Calculated properties

| formula | symmetry | method | bulk modulus B$_{0}$ [GPa] |
|---|---|---|---|
| C$_{6}$H$_{6}$N$_{2}$O$_{2}$Te | P-1, no. 2 | rVV10 | 14 |